Calculated properties

ZrO2 + 6.25 at.% Sr + 6.25 at.% Mo (cation basis), orthorhombic Pbca, antipolar, fully relaxed, single Zr28Sr2Mo2O64 SQS
functional: r²SCAN+rVV10
average Bader charge of Sr: 1.59 e
average Bader charge of Zr: 2.68 e
average Bader charge of Mo: 2.85 e
average Bader charge of O: -1.31 e